Cu₃CoAl₂O₆ in C2/m by r²SCAN => density 5.62 g/cm³, energy above competing phases -4 meV/atom, cohesive energy 5.29 eV/atom
hafnium diphosphate in P2₁ by r²SCAN => static dielectric constant 6.8
Sr₃Cu₂O₅ in Immm by r²SCAN+U => shear modulus 65 GPa, Young's modulus 163 GPa
LiW₃Te₃ in P6₃/m by r²SCAN+rVV10 => spin polarisation of the current, negative for the minority spin 0.00 %, root-mean-square Fermi velocity 4.09 10⁵ m/s, lowest plasma frequency of any direction 0.26 eV, resistivity times mean free path 99.0 10⁻¹⁶ Ω m², resistivity times mean free path, along the best axis 35.5 10⁻¹⁶ Ω m², resistivity times mean free path, along the worst axis 922.1 10⁻¹⁶ Ω m²
Sc₄Zr₃Ge₂N₁₀ in P3̄m1 by r²SCAN => volume 11.8 Å³/atom
Li₆MgCl₈ in P4̄2m by r²SCAN => net magnetic moment 0.00 μB/atom
molybdic oxide in I23 by HSE => computed band gap 2.79 eV; vs expt.: MoO3 (α): band gap 3.0 eV (approximate, reported values vary from 2.7 to 3.2 eV)
Cs2(NO3)Cl in Pnma, (100) surface by r²SCAN+rVV10 => surface energy 0.25 J/m2